Simulation summary

Q: What does WC give for a 2D sheet of TiHf2S4Se2?
A: The ionization potential is 5.79 eV.